Compound & Space group & Case & Theory & Result \\
\hline
orthorhombic ordered Rh2Ga0.5Al0.5Sn & Pmmm, orthorhombic & constrained to the Co4GaAlSn2 lattice & hybrid DFT (HSE06) & density of states within about 0.2 eV of the Fermi level 0.562 states/eV per atom \\
rhombohedral Li7TaO6 & R3, rhombohedral & (0001) in-plane biaxial strain of -2.4% & DFT (r2SCAN) & volume 8.9 Å³ per atom \\